{"compound": "PtCr2O8", "space_group": "C2/m", "system": "holes", "method": "HSE06 + SOC", "maximum PF/τ at room temperature [×10¹⁰ W/(m K² s)]": 16, "maximum PF/τ at 600 K [×10¹⁰ W/(m K² s)]": 26, "maximum PF/τ at 900 K [×10¹⁰ W/(m K² s)]": 27}
{"compound": "DyAsS", "space_group": "Pnma", "system": "mobile electrons", "method": "HSE06", "maximum PF/τ at room temperature [×10¹⁰ W/(m K² s)]": 27, "maximum PF/τ at 600 K [×10¹⁰ W/(m K² s)]": 57, "maximum PF/τ at 900 K [×10¹⁰ W/(m K² s)]": 83}
{"compound": "MgTiSiO5", "space_group": "Cc", "system": "mobile holes (h⁺)", "method": "HSE06 + SOC", "maximum PF/τ at room temperature [×10¹⁰ W/(m K² s)]": 18, "maximum PF/τ at 600 K [×10¹⁰ W/(m K² s)]": 24, "maximum PF/τ at 900 K [×10¹⁰ W/(m K² s)]": 24}
{"compound": "ZrSe2S", "space_group": "P21/m", "system": "mobile electrons", "method": "HSE06 + SOC", "maximum PF/τ at room temperature [×10¹⁰ W/(m K² s)]": 19, "maximum PF/τ at 600 K [×10¹⁰ W/(m K² s)]": 66, "maximum PF/τ at 900 K [×10¹⁰ W/(m K² s)]": 120}